formula	method	remark	Griffith work of fracture of the perfect crystal on the boundary planes [J/m^2]
the Σ31 (651)[-111] symmetric tilt grain boundary in diamond-cubic Si	r²SCAN	not checked against measurements	3.41
Σ61 (954)[-111] symmetric tilt grain boundary in bcc Ta	r²SCAN	not checked against measurements	5.79
the (10-14)[1-210] symmetric tilt grain boundary in hcp Ti	r²SCAN	not checked against measurements	4.33